First-principles data

Task: estimate the LAK on r2SCAN geometries result for an In atom (bonded to 5 O; 3.79 Å from the defect) at an O vacancy holding two H (charge 0; as two H on metals; the missing O was bonded to 2 In, 1 Ga and 1 Zn; nearest metals Zn at 2.0 Å, Ga at 2.4 Å, In at 2.5 Å, In at 2.5 Å and Ga at 3.3 Å) in amorphous InGaZnO4 of low density (4.75 g/cm³) (remark: such values missed their lab check, which had only other elements; a learned potential made the glass).
Answer: ¹¹⁵In NMR quadrupolar coupling parameter C_Q 333 MHz